r2SCAN+rVV10 gives Cs2NaPmCl6 (space group Fm-3m) an electron density of states mass of 3.8 m_e, an effective density of conduction states at 300 K of 1.9e+20 per cm³, a distance to the next conduction band of 0.00 eV, a hole mass of 2.5 m_e, a hole density of states mass of 9.2 m_e and an effective density of valence states at 300 K of 7e+20 per cm³. r2SCAN meta-GGA predicts that AlMo$_4$S$_8$ (space group R3m) has an other spins edge below the valence band top of 0.09 eV and an other spins edge above the conduction band bottom of 1.05 eV. r2SCAN+U+rVV10 gives Pb3MnCl8 (space group C222) a field gradient Vzz (Mn) of -0.53 ×10²¹ V/m², a field gradient's asymmetry (Mn) of 0.43, a quadrupole coupling size (Mn) of 4.27 MHz and a highest NQR line (Mn) of 1.24 MHz. r2SCAN meta-GGA gives MnFeCoAl (space group F$\bar{4}$3m) a reflectance (450 nm) of 41 %, a reflectance (550 nm) of 55 %, a reflectance (633 nm) of 56 % and a reflectance (650 nm) of 56 %. r2SCAN meta-GGA predicts that LaPd$_4$B (space group P6/mmm) has an electrons per atom (filled shells, La 5d) of 1.9, a band centre from the Fermi level (filled shells, La 5d) of -3.10 eV, an electrons per atom (filled shells, La 4f) of 0.2, a band centre from the Fermi level (filled shells, La 4f) of -2.57 eV, an electrons per atom (filled shells, Pd 4d) of 9.2 and a band centre from the Fermi level (filled shells, Pd 4d) of -3.42 eV. r2SCAN meta-GGA predicts that tetragonal CeDyZn2As2O2 (space group P4mm) has a nearest neighbours (Dy–O) of 2.25 Å, a nearest neighbours (Ce–O) of 2.34 Å and a nearest neighbours (Zn–As) of 2.54 Å. r2SCAN meta-GGA gives VMnAs$_2$ (space group P$\bar{3}$m1) a formation energy of -0.53 eV/atom. r2SCAN meta-GGA predicts that Ta$_3$RhIr$_2$ (space group P4/mmm) has a wavelength (dip in reflectance) of 730 nm and a reflectance (dip in reflectance) of 40 %. r2SCAN meta-GGA gives Y$_5$ZnS$_4$ (space group I4/m) an electrons per atom (filled shells, Y 4d) of 2.2, an electrons per atom (filled shells, Zn 3d) of 9.9, a band centre from the Fermi level (filled shells, Zn 3d) of -7.29 eV, an electrons per atom (filled shells, S 3p) of 4.7 and a band centre from the Fermi level (filled shells, S 3p) of -5.12 eV. r2SCAN+rVV10 predicts that GaCrTe3 (space group P21/m) has an energy above hull of 57 meV/atom, a cohesive energy of 3.22 eV/atom, a density of 5.66 g/cm³ and a formation energy with spin-orbit coupling of -0.356 eV/atom. r2SCAN meta-GGA gives Ba$_3$Pd$_2$ (space group R$\bar{3}$) a calculated band gap of 0.00 eV. r2SCAN+rVV10 gives C$_{13}$H$_{10}$BrN$_3$O$_2$ (space group P$\bar{1}$) a field gradient Vzz (Br) of 73.5 ×10²¹ V/m², a field gradient's asymmetry (Br) of 0.11, a quadrupole coupling size (Br) of 549 MHz and a highest NQR line (Br) of 275 MHz.